DFT results

## O vacancy near the amorphous La₂O₃/amorphous SiO₂ interface, 4.9 Å from interface 1 in a-La₂O₃, coordinated by 4 La
HSE results
remark: one site in one model; the glass itself may hold the carrier; includes a wider rearrangement of the stack; the carrier is trapped on other atoms nearby; not converged with the cell's size; this method missed its lab check; includes rebonding
vertical charge transition level above the VBM of amorphous La₂O₃ (charge 0 → -1): 4.82 eV
lattice relaxation energy following the vertical 0 → -1 transition: 0.53 eV
vertical charge transition level above the VBM of amorphous La₂O₃ (charge -1 → 0): 3.69 eV
lattice relaxation energy following the vertical -1 → 0 transition: 0.60 eV
configuration coordinate displacement ΔQ for the 0/-1 transition: 5.2 amu^½ Å

## O vacancy near the amorphous La₂O₃/amorphous HfO₂ interface, 5.2 Å from interface 2 in a-HfO₂, coordinated by 3 Hf
HSE results
remark: one site in one model; a metastable level; the glass itself may hold the carrier; includes a wider rearrangement of the stack; not converged with the cell's size; a lower structure may be missing; this method missed its lab check; includes rebonding
vertical charge transition level above the VBM of amorphous La₂O₃ (charge +1 → +2): 2.35 eV
lattice relaxation energy following the vertical +1 → +2 transition: 1.52 eV
configuration coordinate displacement ΔQ for the +2/+1 transition: 6.4 amu^½ Å